As measured, GaSb (F-43m) has a formation enthalpy of -41.8 kJ/mol (298 K).
Task: estimate the PBE+SOC result for zinc-blende GaSb (F-43m).
Answer: ΔEf -0.16 eV per atom